DFT results

compound & symmetry & case & functional & remark & energy relative to the Imm2 order with 40% unlike pairs [meV/atom] \\
\hline
indium gallium aluminum arsenide InGa3AlAs5 & C2 & C2 ordering, 40% unlike pairs & DFT (LDA) & doubtful: it includes the strain energy of another functional's geometry & -2.349 \\